CsNiC2N2Cl (No. 139); PBEsol+SOC; largest on-site spin moment: 1.472 μ_B; magnitude of the largest atomic orbital magnetic moment: 0.105 μ_B
K2MnH6 (No. 225); rVV10; largest on-site spin moment: 3.014 μ_B